| Compound | Space group | Case | Functional | Remark | Result |
|---|---|---|---|---|---|
| H₂O on the siloxane-terminated α-quartz SiO₂(0001) surface | - | molecularly adsorbed at 0.70 per nm² | r²SCAN+rVV10 | - | smallest interatomic distance between non-bonded adsorbate H and surface O atoms 2.43 Å; maximum adsorption-induced O–H bond length change 0.002 Å |
| an extra Zn atom in amorphous Al3O3N | - | charge +1, Fermi level at mid-gap, mean over cells' lowest sites | DFT (r2SCAN) | not checked against measurements; a learned potential made the glass; the glass settled further in some cells | solution energy referenced to bulk Zn 2.20 eV; solution energy relative to an isolated Zn atom 0.73 eV |
| bixbyite In₂O₃ | Ia3̄ | V_O defect, lowest-energy structure taken separately for each charge | hybrid DFT (HSE06) | the supercell may bias an open shell's anisotropy; a charge isn't stable at this strain; not checked against measurements | ε(+2/+1) − E_VBM at +2% (001) biaxial strain, lowest-energy orientation 2.489 eV |
| bare molybdenum(110) | - | reaction Hf(NMe2)4 → C8H23HfN4* + H* (by C-H scission; Hf(NMe2)4 = tetrakis(dimethylamido)hafnium) at a full inhibitor layer of trimethoxy(propyl)silane (bound by Si(nPr)(OMe)3 → SiC5H13O2* + CH2O* + ½ H2; 2.0 per nm²), surface cell area 1.54 nm², p = 10 Pa | transition-state theory on rev-vdW-DF2//r²SCAN+rVV10 | not checked against measurements; assumes that the H is carried off; the inhibitors move aside, over an unknown barrier; with estimated vibrations | log10(net TOF / s⁻¹) at 150 °C, without competing reactions -10.9; log10(net TOF / s⁻¹) at 250 °C, without competing reactions -10.0; log10(net TOF / s⁻¹) at 350 °C, without competing reactions -9.3 |
| fourth intermediate in the aqueous cleavage of the Si-O bond of Si(OH)F2-OSiH3 (a cluster model of SiO2) by two HF | - | 3 further explicit waters, etchant at 1 mol/L, its parts already together, associative path; at this point: adduct | B3LYP-D4/C-PCM | - | d(Si–O) for the bond to the leaving group 1.778 Å |
| amorphous In-Zn oxide (In:Zn = 2:1) | - | In atom (bonded to 5 O; 3.51 Å from the defect) at an O vacancy holding two H (charge +2; as one H on metal and a hydroxyl; the missing O was bonded to 4 In; nearest metals In at 2.1 Å, In at 2.2 Å, In at 2.7 Å, In at 3.1 Å and In at 3.5 Å) | DFT (r2SCAN) | not checked against measurements; a learned potential made the glass; without the cell's charged background, about 0.2 eV higher per unit of positive charge; with the core hole its sign may differ | initial-state In 1s core-level binding energy shift relative to the In average in the defect-free film 0.35 eV; initial-state indium 1s core-electron binding energy minus that of the same atom without the defect 0.23 eV |
| tetragonal ordered Ge₀.₂₅Si₀.₇₅ | P4̄m2 | Y_Ge defect, alloy with ordered site occupancies | DD-RSH-CAM | a further charge may be stable; this method missed its lab check | highest stable charge state 0.00 e; lower limit of the stable charge states -1 e |
| the reaction Ni(CH2CHCH2)(Cp)* → Ni(CH2CHCH)(Cp)* + H* on Al/Ni-terminated NiAl(110) | - | - | rev-vdW-DF2 | - | C-H bond length in the transition state (breaking bond) 1.67 Å; absolute value of the transition-state imaginary frequency, frozen slab 593 1/cm; q_Bader(ads) at the TS -0.23 e; ZPE correction to the forward barrier -0.20 eV |
| amorphous Ga-Zn-O with Ga:Zn = 2:1 | - | O atom (bonded to 2 Ga and 1 Zn at 1.84 to 1.94 Å), quenched structure 1, no defects | DFT (r2SCAN) | such values missed their lab check; a learned potential made the glass | NQCC C_Q for ¹⁷O 5.37 MHz; asymmetry ηQ of the quadrupole coupling tensor 0.51 |
| the reaction CHCHCCH* + O* → CHCCHC* + OH* on Ru(10-11) | - | - | rev-vdW-DF2 | - | C-H bond length in the transition state (breaking bond) 1.39 Å; TS H···O distance (bond formation) 1.32 Å; absolute value of the transition-state imaginary frequency, frozen slab 1616 1/cm; q_Bader(ads) at the TS -1.54 e; ZPE correction to the forward barrier -0.14 eV |
| cubic MgO | Fm3̄m | Hᵢ-Hᵢ pair, charge -1, spin 1/2, about D2h symmetry, nucleus: O with 4 Mg at 1.90 to 2.04 Å and 2 H at 2.02 Å, 2.02 Å from the atom with the most spin, mean of 2 alike | PBEsol on HSE06 geometries | this charge is never the stable one | ¹⁷O hyperfine coupling (Axx + Ayy + Azz)/3 5.60 MHz; ¹⁷O anisotropic HFCC A_aniso (A∥ = A_iso + 2A_aniso) -6.42 MHz; ¹⁷O nuclear quadrupole coupling e²Qq/h 2.96 MHz; N↑ − N↓ in the atom's Voronoi cell 0.036 electrons |
| Ge-H bond cleavage in Ge(GeH₃)₂(SiH₃)-H (SiGe cluster model) by aqueous OH⁻ | - | 1 M etchant, +3 explicit H2O, direct reaction, no adduct formed | ωB97M-V/C-PCM//B3LYP-D4 | this method missed its lab check | Gibbs free energy of the reactant complex relative to the separated reactants at 25 °C 43.9 kJ mol⁻¹; Gibbs free energy of the intermediate (bond cleaved, new group on the central atom) relative to the separated reactants at 25 °C 121.4 kJ mol⁻¹; Gibbs free energy change from the isolated reactants to the second transition state (hydrogen transfer) at 25 °C 122.4 kJ mol⁻¹; G_rel of the product complex (25 °C, reference: infinitely separated reactants) 27.6 kJ mol⁻¹ |
| interstitial Ru in amorphous Y₂Si₂O₇ | - | charge state -1, EF at midgap, averaged over the lowest-energy site of each cell | DFT (r2SCAN) | not checked against measurements; a learned potential made the glass | solution energy referenced to bulk Ru 4.65 eV; solution energy relative to an isolated Ru atom -1.62 eV |
| F⁻-induced scission of the In–O bond of In(OH)₂(H₂O)-OSi(OH)₃ (a model cluster for In silicate) in water | - | plus 3 explicit H2O, etchant conc. 1 M, route beginning with attachment of the incoming group to the metal | r²SCAN-D4/SMD//B3LYP-D4 | this method missed its lab check; the change with temperature is unreliable; the metal has fewer neighbors than in many solids, so may react far more easily than its film; the metal may hold too few waters; ωB97M-V's barriers on metals are below measured ones; forms with a further bridge, which can be much lower, were left out | decadic logarithm of the Eyring–Polanyi rate per bond in s⁻¹ at 80 °C with etchant at 1 mol dm⁻³ 7.6 |
| one antimony atom on a free-standing, defect-free hexagonal BN monolayer | - | - | RPBE on r²SCAN+rVV10 geometries | not checked against measurements; assumes that the spin changes freely | penetration barrier through the sheet from the landing site 9.20 eV |
| reaction AlH3(N(CH3)3)(g) + RuO4(g) → RuAl(s) + 1/6 N(CH3)3(g) + 5/6 CH3NCH2(g) + 5/6 CO(g) + 19/6 H2O(g) | - | - | ωB97M-V with measured sublimation enthalpies and rev-vdW-DF2's formation energy of the solid | this method missed its lab check | ΔH_298K for the reaction -8.66 eV |
| gaseous WF3Cl3⁻ | - | doublet, anion of: trichlorotrifluorotungsten | ωB97X-D3(BJ) | - | W Hirshfeld charge 0.57 e; Hirshfeld q_min(F) -0.27 e; most positive fluorine Hirshfeld atomic charge -0.21 e; Hirshfeld charge q(Cl) per atom -0.29 e; Hirshfeld ρs(W) 0.77; lowest Hirshfeld atomic spin density among the F atoms 0.00 |
| substrate-free Hf₀.₅Zr₀.₅O₂ film 6 cation layers thick, cut parallel to the (010) plane of the monoclinic P21/c crystal | - | hafnium planes alternating with zirconium planes, each surface carrying 1 NH in place of 1 O per 27 Å² cell | r²SCAN+rVV10 | not checked against measurements | CN_eff (cation layer 1 from the surface, two-face average) 5.4; CN_eff (cation layer 2 from the surface, two-face average) 6.55; CN_eff (cation layer 3 from the surface, two-face average) 6.6 |
| amorphous HfO2 with 6.7 OH per nm² | - | reaction O-H* + Ru(EtCp)2 → O-Ru(EtCp)* + EtCpH (Ru(EtCp)2 = bis(ethylcyclopentadienyl)ruthenium) at a full inhibitor layer of bis(dimethylamino)dimethylsilane (bound by SiMe2(NMe2)2 + H* → SiC4H12N* + C2H7N; 1.7 per nm²), 1.19 nm² cell, gas at 10 Pa | transition-state theory on HSE06-D3(BJ)//r²SCAN+rVV10 | not checked against measurements; a surface atom is drawn up, over an unknown barrier; one patch of a glass that a learned potential made; the separated products may be too high; with estimated vibrations | Arrhenius activation energy for desorption of the gaseous product at 250 °C 0.61 eV; log10 of the rate coefficient for desorption of the gaseous product in s⁻¹ at 250 °C 12.8 |
| ion-pair dissociation of gaseous Sn(OAc) into Sn⁺ and OAc⁻ by electron impact | - | - | B2GP-PLYP-D3(BJ)//ωB97X-D3(BJ) | not checked against measurements | thermochemical threshold Eth(0 K) 7.95 eV |
| amorphous Ga-Zn-O with Ga:Zn = 1:5 | - | O atom (bonded to 4 Zn; 2.85 Å from the defect) at an O vacancy holding two H (charge 0; as two H on metals; the missing O was bonded to 2 Ga and 1 Zn; nearest metals Ga at 1.7 Å, Zn at 1.9 Å, Ga at 2.9 Å, Zn at 3.4 Å and Zn at 3.6 Å) | DFT (r2SCAN) | such values missed their lab check; a learned potential made the glass; includes a lasting rearrangement of the glass | NQCC C_Q for ¹⁷O 1.77 MHz; asymmetry ηQ of the quadrupole coupling tensor 0.50 |
| C | Fd-3m | Os on C's site, net spin 1 μB at charge +1 and 0 μB at charge 0 | DD-r²SCAN | such barriers missed their lab check, and real ones can be far lower | Marcus activation energy for hole capture by the defect in charge state 0 1.24 eV |
| V_O–2H complex near the interface of a-Al₂O₃ on a-In₃GaZn₂O₈ | - | 5.2 angstroms inside the Al₂O₃ (amorphous) from interface 1 | DFT (r2SCAN) | one site in one model; the passivant doesn't stay bonded at the defect; the same calculation in HSE06 missed its lab check | (+4/+2) charge transition level above the VBM of amorphous In₃GaZn₂O₈ 0.79 eV |
| gas-phase dissociative ionization e⁻ + Hf(CF3)(OMe)3 → Hf(CF3)(OMe)2 + OCH3⁺ (rearranged) + 2 e⁻ | - | - | r²SCAN-D4//ωB97X-D3(BJ) | not checked against measurements | thermochemical threshold Eth(0 K) 12.68 eV |
| decomposition of adsorbed Ir(acac)2 to adsorbed Ir(CH₃C(O)CC(CH₃)O)(acac) and adsorbed atomic hydrogen on Ir(111) | - | acac: acetylacetonate | RPBE//rev-vdW-DF2 | this method puts whole depositions too far uphill | ΔE_rxn (species adsorbed separately) -0.56 eV |
| zinc-blende GaP | F-43m | Tc on Ga's site, net spin 0 μB at charge 0 and 1 μB at charge -1 | hybrid DFT (HSE06) | from an extrapolated curve; such barriers missed their lab check, and real ones can be far lower | classical barrier to electron trapping by the defect in charge state 0, from configuration-coordinate curves 0.21 eV |
| W(110) with adsorbed Zn(C₂H₅)₂F | - | - | optB88-vdW//rev-vdW-DF2 | the same calculation in rev-vdW-DF2 missed its lab check; an adsorbate has partly split; some starts fell apart, so it may be short-lived | formation energy referenced to solid Zn and gas-phase CH₄, HF and H₂ 0.82 eV |
| an O vacancy with added S near the interface of amorphous SiO2 on amorphous InGaZnO4 (model 2) | - | 0.5 Å into the amorphous InGaZnO4 from interface 1 | TASK | one site in one model; a metastable level in HSE06; the glass itself may hold the carrier; includes a wider rearrangement of the stack; the same calculation in HSE06 missed its lab check | (+2/+1) charge transition level above the VBM of amorphous InGaZnO₄ 0.83 eV |
| O transfer from adsorbed CH₂C(O)CHC(CH₂)O to the Ni/Si-terminated NiSi(010) surface (unit cell with b < a < c) to give CH₂CCHC(CH₂)O* and O* | - | - | harmonic transition-state theory on rev-vdW-DF2 | this method missed its lab check on barriers | log10 kf(200 °C) in s⁻¹ -1.0; log10 kf(300 °C) in s⁻¹ 1.5; log10 kf(400 °C) in s⁻¹ 3.3; 300 °C reverse rate constant per site at unit coverages, log10(k/s⁻¹) -5.2 |
| monoclinic As₂Se₃ | P2₁/c | Si_Se defect, site 4e (2 × As, mean bond length 2.43 Å) | DD-RSH-CAM | - | shortest Si–As bond length, q = -2 2.40 Å; distance of the Si atom from the lattice site, charge -2 0.68 Å |
| SiH₃Br* dissociation to SiH₂Br* + H* over the hexagonal MoSi₂(101̄1) surface with Si termination | - | - | harmonic transition-state theory on rev-vdW-DF2 | this method missed its lab check on barriers; the saddle is mainly another motion than the bond's breaking; further bonds break past the saddle | log10 kf(200 °C) in s⁻¹ 9.8; log10 kf(300 °C) in s⁻¹ 10.1; log10 kf(400 °C) in s⁻¹ 10.4; 300 °C reverse rate constant per site at unit coverages, log10(k/s⁻¹) 3.3; log10 of the fraction of gas-phase collisions with the surface that lead to reaction at 300 °C -2.0 |
| Si(001)-(2×1) surface covered with adsorbed hydrogen | - | band of the Si-H stretch of SiH bonded to three Si (one mode per cell) at the reacting site before the step BH3(g) + H* → BH2* + H2(g) (at a surface Ge atom next to Si), supercell cross-section 2.4 nm² | DFT (PBEsol) | - | ν̃_harm 2095 1/cm |